Computed values

Q: What does PBE0-D3(BJ)//ωB97X-D3(BJ) give for dissociative electron attachment to gas-phase Ir(NO) giving Ir⁻ + NO (remark: not checked against measurements; includes a large, rough spin-orbit shift)?
A: The thermodynamic threshold (T = 0 K) is 1.25 eV.

Q: What does ωB97M-V//ωB97X-D3(BJ) give for dissociative attachment of a free electron to an isolated SrS molecule producing Sr and S⁻ (remark: not checked against measurements)?
A: The thermodynamic threshold (T = 0 K) is 1.24 eV.

Task: estimate the CCSD(T)//ωB97X-D3(BJ) result for dissociative electron capture by gaseous IrO2Cl2 to give IrO2Cl + Cl⁻ (remark: not checked against measurements; some of this molecule's thresholds have a large triples correction).
Answer: thermodynamic threshold (T = 0 K) -2.41 eV

Task: estimate the B2GP-PLYP-D3(BJ)//ωB97X-D3(BJ) result for the electron-induced dipolar dissociation of gaseous MoF4 into F⁻ and MoF3⁺ (remark: not checked against measurements).
Answer: thermodynamic threshold (T = 0 K) 10.65 eV

Task: estimate the CCSD(T)//ωB97X-D3(BJ) result for dissociative electron capture by gaseous PbI2 to give PbI + I⁻ (remark: not checked against measurements).
Answer: thermodynamic threshold (T = 0 K) -0.70 eV

Task: estimate the ωB97M-V//ωB97X-D3(BJ) result for the gas-phase dissociative ionization e⁻ + BMeBr2 → BBr2 + CH3⁺ + 2 e⁻ (remark: not checked against measurements).
Answer: thermodynamic threshold (T = 0 K) 14.31 eV

Task: estimate the r²SCAN-D4//ωB97X-D3(BJ) result for the ionizing collision of an electron with a free GeOCl2 molecule producing GeOCl + Cl⁺ + 2e (remark: not checked against measurements).
Answer: thermodynamic threshold (T = 0 K) 16.30 eV

Q: What does PBE0-D3(BJ)//ωB97X-D3(BJ) give for the gas-phase ion-pair formation e⁻ + InEt(hmds) → In(hmds)⁻ + C2H5⁺ + e⁻ (hmds: bis(trimethylsilyl)amido) (remark: not checked against measurements)?
A: The thermodynamic threshold (T = 0 K) is 8.29 eV.

Q: What does r²SCAN-D4//ωB97X-D3(BJ) give for the gas-phase dissociative ionization e⁻ + MoCpH → MoH + Cp⁺ + 2 e⁻ (remark: not checked against measurements; a ground state's spin is unsure)?
A: The thermodynamic threshold (T = 0 K) is 10.97 eV.

Task: estimate the PBE0-D3(BJ)//ωB97X-D3(BJ) result for dissociative ionization of gas-phase CH2FO by electron impact to give HCHO⁺ + F + 2e⁻ (parent molecule: fluoromethoxy radical) (remark: not checked against measurements).
Answer: thermodynamic threshold (T = 0 K) 12.72 eV

Task: estimate the CCSD(T)//ωB97X-D3(BJ) result for the gas-phase dissociative ionization e⁻ + SiH3(OiPr) → SiH3 + OiPr⁺ (rearranged) + 2 e⁻ (remark: not checked against measurements).
Answer: thermodynamic threshold (T = 0 K) 10.46 eV

Task: estimate the B2GP-PLYP-D3(BJ)//ωB97X-D3(BJ) result for the gas-phase ion-pair formation e⁻ + NbF5(AsH3) → NbF5⁻ + AsH3⁺ + e⁻ (remark: not checked against measurements).
Answer: thermodynamic threshold (T = 0 K) 8.28 eV

Task: estimate the CCSD(T)//ωB97X-D3(BJ) result for dissociative attachment of a free electron to an isolated VS molecule producing V and S⁻ (remark: not checked against measurements; some of this molecule's thresholds have a large triples correction; a ground state's spin is unsure).
Answer: thermodynamic threshold (T = 0 K) 2.32 eV

Task: estimate the B2GP-PLYP-D3(BJ)//ωB97X-D3(BJ) result for the gas-phase ion-pair formation e⁻ + W(O)H2 → W(O)H⁺ + H⁻ + e⁻ (remark: not checked against measurements).
Answer: thermodynamic threshold (T = 0 K) 10.53 eV

Q: What does ωB97M-V//ωB97X-D3(BJ) give for the gas-phase ion-pair formation e⁻ + TaO(OMe)2 → TaO(OMe)⁺ + OCH3⁻ + e⁻ (remark: not checked against measurements)?
A: The thermodynamic threshold (T = 0 K) is 10.84 eV.

Task: estimate the B2GP-PLYP-D3(BJ)//ωB97X-D3(BJ) result for the gas-phase ion-pair formation e⁻ + Ta(NtBu)H3 → Ta(NtBu)H2⁺ + H⁻ + e⁻ (remark: not checked against measurements).
Answer: thermodynamic threshold (T = 0 K) 9.68 eV

Q: What does ωB97M-V//ωB97X-D3(BJ) give for the gas-phase ion-pair formation e⁻ + GeMe(OMe) → Ge(OMe)⁺ + CH3⁻ + e⁻ (remark: not checked against measurements)?
A: The thermodynamic threshold (T = 0 K) is 9.16 eV.

Q: What does B2GP-PLYP-D3(BJ)//ωB97X-D3(BJ) give for the gas-phase dissociative ionization e⁻ + C5F12 → n-C4F9 + CF3⁺ + 2 e⁻ (parent molecule: perfluoropentane) (remark: this method's mean absolute error is over its lab check's limit)?
A: The thermodynamic threshold (T = 0 K) is 12.80 eV.

Q: What does ωB97M-V//ωB97X-D3(BJ) give for the gas-phase dissociative ionization e⁻ + (SiMeCl2)2 → CH3SiCl2SiCl2CH2⁺ (rearranged) + H + 2 e⁻ (parent molecule: 1,1,2,2-tetrachloro-1,2-dimethyldisilane) (remark: not checked against measurements)?
A: The thermodynamic threshold (T = 0 K) is 9.99 eV.

Q: What does PBE0-D3(BJ)//ωB97X-D3(BJ) give for the electron-induced dipolar dissociation of gaseous SiCl2BrI into I⁻ and SiCl2Br⁺ (remark: not checked against measurements)?
A: The thermodynamic threshold (T = 0 K) is 7.89 eV.

Task: estimate the ωB97M-V//ωB97X-D3(BJ) result for dissociative ionization of gas-phase BOI by electron impact to give BI⁺ + O + 2e⁻ (remark: not checked against measurements).
Answer: thermodynamic threshold (T = 0 K) 17.82 eV

Q: What does PBE0-D3(BJ)//ωB97X-D3(BJ) give for the gas-phase dissociative ionization e⁻ + IrCp(CO)(NCMe) → IrCp(CO)⁺ + MeCN + 2 e⁻ (NCMe: acetonitrile) (remark: not checked against measurements)?
A: The thermodynamic threshold (T = 0 K) is 8.67 eV.

Q: What does CCSD(T)//ωB97X-D3(BJ) give for the gas-phase ion-pair formation e⁻ + InH(NEtMe) → In(NEtMe)⁺ + H⁻ + e⁻ (remark: not checked against measurements)?
A: The thermodynamic threshold (T = 0 K) is 7.21 eV.

Q: What does B2GP-PLYP-D3(BJ)//ωB97X-D3(BJ) give for dissociative electron capture by gaseous PH2Cl to give PHCl + H⁻ (remark: not checked against measurements)?
A: The thermodynamic threshold (T = 0 K) is 2.66 eV.

Task: estimate the CCSD(T)//ωB97X-D3(BJ) result for the gas-phase dissociative electron attachment e⁻ + GaHMe2 → GaMe2⁻ + H (remark: not checked against measurements).
Answer: thermodynamic threshold (T = 0 K) 2.41 eV

Task: estimate the CCSD(T)//ωB97X-D3(BJ) result for the gas-phase ion-pair formation e⁻ + Si(vinyl)Cl3 → Si(vinyl)Cl2⁺ + Cl⁻ + e⁻ (remark: not checked against measurements).
Answer: thermodynamic threshold (T = 0 K) 8.33 eV

Task: estimate the B2GP-PLYP-D3(BJ)//ωB97X-D3(BJ) result for the Cl-loss channel forming SeO2Cl⁻ in DEA to gaseous SeO2Cl2 (remark: not checked against measurements).
Answer: thermodynamic threshold (T = 0 K) -2.60 eV

Q: What does PBE0-D3(BJ)//ωB97X-D3(BJ) give for the gas-phase dissociative ionization e⁻ + ZrO → Zr + O⁺ + 2 e⁻ (remark: not checked against measurements; a ground state's spin is unsure; an atom's spin-orbit lowering may be too small)?
A: The thermodynamic threshold (T = 0 K) is 21.58 eV.

Task: estimate the ωB97M-V//ωB97X-D3(BJ) result for the gas-phase dissociative ionization e⁻ + Al(nPr)Cl → Al(nPr) + Cl⁺ + 2 e⁻ (remark: not checked against measurements).
Answer: thermodynamic threshold (T = 0 K) 16.59 eV

Q: What does B2GP-PLYP-D3(BJ)//ωB97X-D3(BJ) give for the electron-induced dipolar dissociation of gaseous Al(CF3)Cl into Cl⁻ and Al(CF3)⁺ (remark: not checked against measurements)?
A: The thermodynamic threshold (T = 0 K) is 8.52 eV.

Q: What does PBE0-D3(BJ)//ωB97X-D3(BJ) give for the gas-phase dissociative ionization e⁻ + NbCl4(NHMe) → NbCl3(NHMe)⁺ + Cl + 2 e⁻ (remark: not checked against measurements)?
A: The thermodynamic threshold (T = 0 K) is 10.19 eV.

Task: estimate the CCSD(T)//ωB97X-D3(BJ) result for the gas-phase dissociative ionization e⁻ + GeHF2Cl → GeHF2⁺ + Cl + 2 e⁻ (remark: not checked against measurements).
Answer: thermodynamic threshold (T = 0 K) 13.09 eV